First-principles data

one H₂O added to a-Ga-Zn-O (Ga:Zn = 5:1), either as a molecule or as 2 OH, mean over sites beside voids; DFT-r2SCAN (remark: a learned potential made the glass; not checked against measurements, and a related check on crystals missed); dissociation energy ΔE_diss (intact molecule → two hydroxyls) -0.04 eV